{"formula": "gaseous In(C5Me5)Me", "case": "name: methyl(pentamethylcyclopentadienyl)indium", "xc": "G0W0@ωB97X-D3(BJ)//ωB97X-D3(BJ)", "remark": "not checked against measurements", "binding energy of occupied level 13 counted down from the HOMO, degenerate levels counted once [eV]": 14.5, "binding energy of occupied level 14 counted down from the HOMO, degenerate levels counted once [eV]": 15.1, "binding energy of occupied level 15 counted down from the HOMO, degenerate levels counted once [eV]": 15.1, "binding energy of occupied level 16 counted down from the HOMO, degenerate levels counted once [eV]": 16.6, "binding energy of occupied level 17 counted down from the HOMO, degenerate levels counted once [eV]": 19.6, "binding energy of occupied level 18 counted down from the HOMO, degenerate levels counted once [eV]": 21.0}
{"formula": "indium gallium oxide (amorphous, 1 In per 2 Ga)", "case": "O atom (bonded to 1 In and 2 Ga; 2.25 Å from the defect) at interstitial H (charge +1; as a hydroxyl; nearest metals Ga at 2.4 Å, Ga at 2.5 Å, In at 3.0 Å, Ga at 3.2 Å and Ga at 3.3 Å)", "xc": "r²SCAN", "remark": "not checked against measurements; a learned potential made the glass; includes a lasting rearrangement of the glass; without the cell's charged background, about 0.2 eV higher per unit of positive charge; with the core hole its sign may differ", "O 1s binding energy shift without final-state effects, relative to the O average in the defect-free film [eV]": 0.02, "initial-state oxygen 1s core-electron binding energy minus that of the same atom without the defect [eV]": 0.27}
{"formula": "fluorinated monoclinic HfO2(-111) surface (18.3 F/nm²)", "case": "F atom (bonded to B, and to Hf of the surface) of intact adsorbed BF3, coverage 0.76 per nm²", "xc": "r2SCAN ΔSCF on r2SCAN+rVV10 geometries", "remark": "its lab check passed, but had no case like this; the surface is metastable, as it has a lower form; a bond of the surface opens", "binding energy Eb of the fluorine 1s level with respect to the vacuum level of the surface without adsorbates (calibrated to one measured line) [eV]": 693.39}
{"formula": "diffusion of the Si self-interstitial along the coincidence interface of tetragonal MoSi2(110) with Ru(0001)", "case": "matched at 7:19 surface cells, rotated by 4.2°, Ru strained by 1.6% and 1.3%", "xc": "GGA-PBEsol", "remark": "the same calculation in r2SCAN missed its lab check; an idealized interface; metastable, as the host can rebuild around the defect; the defect probably lies lower away from the interface", "migration barrier in the easiest direction minus the bulk's, plus the segregation energy [eV]": -2.20}
{"formula": "RhAl", "sg": "Pm-3m", "case": "one P atom captured by the Al monovacancy, P next to 8 Rh and 6 Al", "xc": "PBEsol on rescaled r2SCAN geometries", "remark": "not checked against measurements; the small cell strains the interstitial, raising its energy", "vacancy trapping energy of interstitial phosphorus neglecting zero-point energy (positive when trapping is favorable) [eV]": 5.32, "energy released when the vacancy captures an interstitial P atom (positive if exothermic, with r²SCAN zero-point correction) [eV]": 5.36}
{"formula": "InGaZnO4", "sg": "P2/m", "case": "Si incorporated on the Ga sublattice complexed with a missing Ga atom, with its cations ordered, net spin 1 μB at charge +1 and 0 μB at charge 0", "xc": "HISS + one-dimensional multiphonon theory with HSE06 coupling", "remark": "one charge is never the lowest (negative U); other routes probably dominate; such values missed their lab check badly, and real capture can be far faster", "direct MPE electron capture cross section at 300 K (initial charge +1) [cm²]": 5.2e-17}
{"formula": "4H-SiC", "sg": "P6_3mc", "case": "Si-on-C antisite defect complexed with vanadium incorporated on the Si sublattice, 4H polytype, charge +3, Cs symmetry, local vibrational mode: the 3rd highest of 4, mostly of atoms other than the defect's Si, in a phonon gap", "xc": "RPBE at r2SCAN's lattice", "remark": "its lab check passed, but had no case like this", "harmonic wavenumber [cm⁻¹]": 684}
{"formula": "CoSi", "sg": "P2_13", "case": "Br at an interstitial site, most stable site, Br next to 3 Co and 3 Si, host Co displaced off the lattice sites, Br taken from HBr with release of H2", "xc": "r²SCAN", "remark": "not checked against measurements; the small cell strains the interstitial, raising its energy", "solution energy without ZPE correction [eV]": 11.66, "E_sol (with ZPE) [eV]": 11.67}
{"formula": "amorphous Ga2O3 (a-Ga2O3)", "case": "H atom (neighbours Ga at 1.70 Å (which has 4 O), Ga at 1.71 Å (2 O); nearest O at 2.37 and 2.58 Å) at an O vacancy holding one H (charge 0; as H on metal; the missing O was bonded to 3 Ga; nearest metals Ga at 1.9 Å, Ga at 2.2 Å, Ga at 2.3 Å, Ga at 3.0 Å and Ga at 3.5 Å)", "xc": "HSE06 on r2SCAN geometries", "remark": "a learned potential made the glass; this form is never the stable one in HSE06", "s-channel spin population in the atom's projector augmented-wave sphere [electrons]": 0.024}
{"formula": "Ir(110)/HfO2(100)/Ir(110) heterostructure in short circuit with HfO2 in the P42/nmc phase", "case": "8 cation planes thick, clamped to the polar phase's lattice, pseudocubic indices, fourfold axis in the plane along the polar phase's long axis, fcc Ir strained to fit the film, abrupt single-domain model, at the wider of its two interfaces", "xc": "r2SCAN+rVV10", "remark": "not checked against measurements; the film reconstructed here", "interfacial O–Ir contact density (O in the film, Ir in the electrode) [per nm²]": 7.6, "minimum d(O–Ir) across the interface (film O, electrode Ir) [Å]": 1.99, "average O(film)–Ir(electrode) bond length [Å]": 2.04, "interfacial Hf–Ir contact density (Hf in the film, Ir in the electrode) [per nm²]": 15.3, "minimum d(Hf–Ir) across the interface (film Hf, electrode Ir) [Å]": 2.78, "average Hf(film)–Ir(electrode) bond length [Å]": 3.15}
{"formula": "ordered Hf0.5Zr0.5O2", "sg": "Pc", "case": "Pt incorporated on the Hf sublattice, polar orthorhombic phase, Hf and Zr in alternate (001) planes, charge -3, spin 1/2, about C1 symmetry, nucleus: Pt with 3 O at 2.00 to 2.26 Å, 1 Zr at 2.77 Å and 1 Hf at 2.94 Å, part of the defect and with the most spin", "xc": "r2SCAN on HSE06 geometries", "remark": "transition-metal guests' couplings missed their lab check; this charge is never the stable one; the orbital term is left out, and may be large; in a test radical the isotropic part was over 25% off the all-electron value", "anisotropic ¹⁹⁵Pt hyperfine coupling constant b (A∥ = a + 2b) [MHz]": -186}
{"formula": "indium gallium oxide (amorphous, 3 In per 1 Ga)", "case": "O atom (bonded to 4 In; 3.07 Å from the defect) at an O vacancy holding one H (charge +1; as H on metal; the missing O was bonded to 3 In and 1 Ga; nearest metals Ga at 1.8 Å, In at 2.2 Å, In at 2.3 Å, In at 2.8 Å and Ga at 3.4 Å)", "xc": "r²SCAN", "remark": "not checked against measurements; a learned potential made the glass; without the cell's charged background, about 0.2 eV higher per unit of positive charge; with the core hole its sign may differ", "O 1s binding energy shift without final-state effects, relative to the O average in the defect-free film [eV]": 0.35, "initial-state oxygen 1s core-electron binding energy minus that of the same atom without the defect [eV]": 0.12}
{"formula": "Si0.5Ge0.5(100)-(2×1) with the dangling bond of every dimer atom saturated by one H", "case": "F atom (in F3S; bonded to S; F-S 1.59 Å) of reacted SF4 (split into F3S (on Ge) and F (on Si)), coverage 0.82 per nm²", "xc": "r2SCAN on r2SCAN+rVV10 geometries", "remark": "one random arrangement of the alloy; other products may be lower", "Bader atomic charge q(F) in the electronic ground state [e]": -0.66}
{"formula": "clean Mo(110) surface", "case": "band of the bend of CH bonded to two C and Mo (the 5th highest in wavenumber of 6 such; one mode per cell) at the reacting site after the step aniline → NHPh* + H* (aniline dissociates at a bond to H), 1.1 nm² cell", "xc": "r2SCAN+rVV10", "remark": "not checked against measurements; the product may have lower forms", "absolute IR intensity A per cell (E-field perpendicular to the surface) [km/mol]": 4.0}
{"formula": "stibnite Sb2S3", "case": "In incorporated on the Sb sublattice, on the 4c site with 5 S neighbours at a mean 2.70 Å, with the pure elements as reservoirs", "xc": "r2SCAN+rVV10 with HSE06 band edges", "remark": "not checked against measurements", "formation energy (EF = Eg/2) [eV]": -0.58, "stable charge state q at midgap EF [e]": 0.00}
{"formula": "Hf0.5Zr0.5O2 + 3.12 at.% Zn + 3.12 at.% W (cation basis), orthorhombic Pbca, antipolar", "case": "stress-free, one quasi-random Hf15Zr15ZnWO64 cell", "xc": "r2SCAN+rVV10", "remark": "not checked against measurements", "energy relative to the polar o-phase (Pca2_1) [meV per formula unit]": -15.9}
{"formula": "h-BN", "sg": "P63/mmc", "case": "Mg on B's site next to a vacancy of B, at the measured lattice, charge -2", "xc": "r²SCAN", "remark": "such values missed their lab check", "initial-state N 1s core-level shift ΔEB with respect to the perfect crystal for the atom at 1.3 Å from the defect centre [eV]": -2.84, "initial-state N 1s core-level shift ΔEB with respect to the perfect crystal for the atom at 1.7 Å from the defect centre [eV]": -1.53, "initial-state N 1s ΔBE referenced to the defect-free host (1 atom, distance to defect center 2.3 Å, algebraic minimum over 2 nonequivalent sites at that distance) [eV]": -3.73, "N 1s BE shift vs. defect-free bulk in the initial-state approximation (single atom 2.3 Å from the defect centre, higher-valued of 2 environments at this distance) [eV]": -0.24, "initial-state N 1s core-level shift ΔEB with respect to the perfect crystal for the atom at 2.9 Å from the defect centre [eV]": -1.18, "initial-state N 1s core-level shift ΔEB with respect to the perfect crystal for the atom at 3.1 Å from the defect centre [eV]": -1.97}
{"formula": "Cu diffusion along the fcc-Al (001) Σ5 twist grain boundary", "xc": "GGA-PBEsol", "remark": "the same calculation in r2SCAN missed its lab check; may depend on the cell's width", "migration energy of the Cu–vacancy pair on Al sites along [310] [eV]": 0.55, "migration energy of the Cu–vacancy pair on Al sites along [-130] [eV]": 0.55, "Em(Cu_i) along [-130], interstitial or interstitialcy [eV]": 0.54}
{"formula": "hexagonal La2O3", "sg": "P-3m1", "case": "N incorporated on the O sublattice complexed with a missing La atom, charge +4, at a 4-fold site of O, C1 symmetry, local vibrational mode: the 3rd highest of 6, mostly of atoms other than the defect's N", "xc": "PBEsol at r2SCAN's lattice", "remark": "its lab check passed, but had no case like this", "harmonic wavenumber [cm⁻¹]": 1058}
{"formula": "reaction AlH(CH3)2* → Al(CH3)2* + H* on Al/Ni-terminated NiAl(110) precovered with 3.0 (EtCp) per nm²", "case": "1.64 nm² cell", "xc": "r2SCAN+rVV10//rev-vdW-DF2", "remark": "the same calculation in rev-vdW-DF2 missed its lab check on clean surfaces' barriers; the layer rearranges into a higher form than its reference, and a lower one may exist; the clean surface's cell may differ in width", "transition-state energy relative to that on the clean surface, both referenced to the gas phase [eV]": 0.69}
{"formula": "CaF2", "sg": "Fm-3m", "case": "(100) surface, fluorite-type structure, 16.3 Å slab, with a stepped cut in a cell of 3.84 × 7.69 Å, for the Ca atom 1.10 Å below the outermost atom", "xc": "r²SCAN", "remark": "may depend on the slab's thickness", "net Bader charge [e]": 1.70, "nearest Ca–F separation [Å]": 2.214}
{"formula": "unsupported w-AlN(0001) film (P6_3mc, 7 cation layers)", "case": "2×2 cell, with 3 × (OH⁻ added on the positive face and H⁺ added on the negative face), doped with 1 Ga for Al per 33 Å² cell, dopants in the outermost cation layer at the polarization's negative face", "xc": "PBEsol on r2SCAN+rVV10 geometries", "remark": "not checked against measurements; sensitive to the arrangement of H", "change in vacuum-level offset upon doping (positive-polarization face minus negative-polarization face) [eV]": -0.02}
{"formula": "out-diffusion of nitrogen at the (10-10) face of ruthenium", "case": "the most weakly bound atom of an adsorbed layer of 10.1 N atoms/nm² (7 per cell), with the others left on the surface, from its most stable site up to 2.15 Å deep to that on the surface", "xc": "r2SCAN+rVV10 + harmonic transition-state theory on rescaled rev-vdW-DF2 geometries and vibrations", "remark": "not checked against measurements; metastable, as a structure with another adatom moved lies lower; the saddle leads to a state with another adatom moved", "log₁₀[k(200 °C)/s⁻¹]": 9.2, "log₁₀[k(300 °C)/s⁻¹]": 9.9, "log₁₀[k(400 °C)/s⁻¹]": 10.4}
{"formula": "diamond cubic Si", "sg": "Fd-3m", "case": "N on Si's site next to interstitial C, net spin 0 μB at charge +1 and 1 μB at charge 0", "xc": "r²SCAN", "remark": "this method missed its lab check", "(+/0) donor level above the valence band [eV]": 0.16, "(+/0) donor level below the conduction band [eV]": 0.61}
{"formula": "quartz (SiO2)", "sg": "P3_221", "case": "Al incorporated on the Si sublattice complexed with Ga incorporated on the Si sublattice, charge -1, spin 1/2, about C1 symmetry", "xc": "DD-PBE0 on HSE06 geometries", "spin population summed over all Al atoms [electrons]": -0.01, "spin population summed over all Ga atoms [electrons]": -0.01, "spin population summed over all O atoms [electrons]": 1.01, "spin population summed over all Si atoms [electrons]": 0.00}
{"formula": "an extra Ta atom in amorphous Ni50Zr50", "case": "relaxed from the largest voids, mean over sites", "xc": "PBEsol on r2SCAN geometries", "remark": "not checked against measurements; a learned potential made the glass", "solution energy relative to bulk Ta [eV]": 0.62, "dissolution energy at the saddle point of the lowest-barrier hop, relative to bulk Ta [eV]": 1.93}
{"formula": "Al7BN8", "sg": "Cm", "case": "interstitial Ta, an ordered alloy", "xc": "r²SCAN", "Bader charge of the Ta atom in charge state +5 [e]": 2.56, "Bader charge of the Ta atom in charge state 0 [e]": 1.85, "Bader charge of the Ta atom in charge state -1 [e]": 1.82, "Bader charge of the Ta atom in charge state -2 [e]": 1.58}
{"formula": "beta-Si3N4", "sg": "P63/m", "case": "interstitial Ag, charge -2, spin 1/2, about Cs symmetry, nucleus: Si with 4 N at 1.67 to 1.74 Å, 5.55 Å from the atom with the most spin", "xc": "HSE", "remark": "this charge is never the stable one; the isotropic part lacks core polarization", "²⁹Si Fermi contact term [MHz]": -13.3, "²⁹Si anisotropic HFCC A_aniso (A∥ = A_iso + 2A_aniso) [MHz]": -0.81}
{"formula": "V_Ga near the HfO2/GaAs(110) interface", "case": "7.1 Å into the GaAs from interface 2, the lower (110) face of GaAs against HfO2, at a site bonded to 4 As", "xc": "HSE", "remark": "one site in one model; the defect moves or rebonds away from this site; this method missed its lab check", "effective U for charge state +2 [eV]": -0.59, "effective U for charge state +1 [eV]": 1.09, "effective U for charge state 0 [eV]": -0.76, "effective U for charge state -1 [eV]": 0.27}
{"formula": "lone vanadium atom on a free-standing one-layer GaSe membrane with one missing Se atom in the top face", "case": "at the transition state for passing through", "xc": "r2SCAN+rVV10", "z − z_mid, with z_mid the mid-plane of the sheet [Å]": -2.04, "QB(V) [e]": 1.07, "μ_V (Hirshfeld) [Bohr magnetons]": 1.62, "total spin moment of the cell [Bohr magnetons]": 1, "minimum V–Se separation [Å]": 2.32, "minimum V–Ga separation [Å]": 2.40}
{"formula": "tetragonal (P42/nmc) HfO2 with La on 12.5% of the cation sites and compensating vacancies on 3.12% of the O sites, with the dopants filling adjacent cation planes in turn, normal to the polar phase's c axis", "case": "stress-free, Hf28La4O62 cell", "xc": "r2SCAN+rVV10", "remark": "the tetragonal cell is distorted, and is tetragonal only on average", "average Bader charge of La [e]": 2.16, "average Bader charge of Hf [e]": 2.73, "average Bader charge of O [e]": -1.37}
{"formula": "non-crystalline GeO2", "case": "one HF molecule, at one cell's bottleneck, in a ring of 11 Ge and 11 O atoms, centred 2.02 Å from the nearest atom of the undisturbed glass, closest contact H to O 1.41 Å", "xc": "r2SCAN+rVV10", "remark": "not checked against measurements; a learned potential made the glass", "ETS − E_gas for permeation (TS: highest point of the easiest path through the glass, gas: free-gas reference state) [eV]": 0.19, "energy barrier for diffusion along the easiest path through the glass (highest point minus lowest-energy site) [eV]": 0.83, "permeation-barrier zero-point correction ΔE_ZPE [eV]": 0.07}